OCH₃-terminated α-cristobalite SiO₂(101) (4.9 OCH₃/nm²), reaction OMe* + HfCl4 → Cl* + HfCl3(OMe), 1.63 nm² cell, gas at 10 Pa by transition-state theory on HSE06-D3(BJ)//r2SCAN+rVV10 (remark: r2SCAN+rVV10 missed its lab check on sticking probabilities) => log10(net TOF / s⁻¹) at 150 °C, without competing reactions -7.0, log10(net TOF / s⁻¹) at 250 °C, without competing reactions -6.0, log10(net TOF / s⁻¹) at 350 °C, without competing reactions -5.3, log10(net TOF / s⁻¹) at 450 °C, without competing reactions -4.8